Computed values

compound & system & functional & remark & ΔH_298 with respect to the isolated reactants [kJ mol⁻¹] \\
\hline
the reactant complex of the gas-phase protolysis MgCp2 + CH3OH → Mg(CH3O)Cp + CpH & singlet & PW6B95-D3(BJ)//ωB97X-D3(BJ) & not checked against measurements & -32.6 \\